La4CuMn3P3O4Te (space group P4/nmm) was studied in HSE06 hybrid DFT, where its calculated E_gap equals 0.85 eV. Within r2SCAN meta-GGA, monoclinic LaCr3 (space group P21/m, no. 11) is found to have an enthalpy of formation of 0.10 eV/atom. Within r2SCAN meta-GGA, cubic Mo12Fe12C5 (space group F-43m, no. 216) is found to have an enthalpy of formation of 0.05 eV/atom. orthorhombic CrTiF8 (space group Cmm2, no. 35) was studied in r²SCAN+U+rVV10 (remark: the magnetic order is undecided), where its site magnetic moment (max.) equals 1.55 μB, its magnetisation μ_0M equals 0.20 T and its magnetic energy difference ΔE = E_other − E_FM (lowest-energy other order) equals 0.0 meV per magnetic atom.